{"formula": "Cu16Zn8Ge8OS31", "sg": "Cm", "xc": "r2SCANh", "theoretical band gap [eV]": 1.4}
{"formula": "K₃NaW₂O₈", "sg": "No. 15", "xc": "DFT-HSE06", "theoretical band gap [eV]": 6.6}
{"formula": "ThNi₅Si₃", "sg": "No. 63", "xc": "DFT-r2SCAN", "theoretical band gap [eV]": 0.0}
{"formula": "Ag₈Hg₁₆AuIn₇Se₃₂", "sg": "No. 1", "xc": "r2SCAN+rVV10", "theoretical band gap [eV]": 0.0}